Calculated properties

Compound & Symmetry & Case & Method & Density of states within about 0.2 eV of the Fermi energy [states/eV per atom] \\
\hline
PdMoTe4 & P2/m & on the lattice of PtMoTe4 & optB88-vdW & 0.762 \\